First-principles data

compound & symmetry & theory & DOS near E$_F$ (about ±0.2 eV) [states/eV per atom] \\
\hline
PbCdSe$_2$ & P4/mmm & GGA-PBE & 0.149 \\